MnPd$_9$In$_2$ (P4/mmm); r2SCAN; electron occupation of the 3d subshell per manganese atom 5.4; E$_F$-referenced center of mass of the occupied Mn 3d partial DOS -2.93 eV; electron occupation of the 4d subshell per palladium atom 9.4; E$_F$-referenced center of mass of the occupied Pd 4d partial DOS -2.56 eV; electron occupation of the 5s subshell per indium atom 1.1; E$_F$-referenced center of mass of the occupied In 5s partial DOS -6.01 eV
Zr$_6$AlSn$_2$ (P$\bar{6}$2m); r2SCAN; modulus of elasticity in shear 58.9 GPa; Young's modulus E 150 GPa; Poisson's ratio ν 0.27; crystallographic density D$_x$ 6.65 g cm⁻³; bulk modulus −V(∂P/∂V) 109 GPa; A$_U$ 0.35
BaMg$_3$GeN$_4$ (Cm); HSE06; calculated E$_{gap}$ 2.72 eV
CeNiGe$_2$ (Cmcm); r2SCAN; minimum Ni–Ge interatomic distance 2.32 angstrom; minimum Ce–Ge interatomic distance 3.14 angstrom
CdAl$_4$S$_7$ (Pmn2$_1$); r²SCAN+rVV10; average Bader volume per Cd atom 24.1 Å3; average Bader volume per Al atom 5.2 Å3; average Bader volume per S atom 34.2 Å3
K$_2$BeS$_2$ (Ibam); r2SCAN; electron occupation of the 3p subshell per potassium atom 6.0; occupied K 3p band centre relative to the VBM -13.31 eV; electron occupation of the 3p subshell per sulfur atom 5.0; occupied S 3p band centre relative to the VBM -1.49 eV
SrMgGa3 (I-4m2); r2SCAN; interband part of Im ε(ω) at a photon energy of 3 eV 16; interband part of Im ε(ω) at a photon energy of 5 eV 5.0
SrAg2Au4 (I4/mmm); r2SCAN; ħω_p 5.34 eV; rms electron group velocity at E$_F$ 8.29 ×10⁵ m/s; interconnect figure of merit ρλ 15.2 ×10⁻¹⁶ Ω m²; ħω_p,min 4.93 eV; maximum Drude plasma frequency 5.53 eV; resistivity × MFP along the best axis 14.8 ×10⁻¹⁶ Ω m²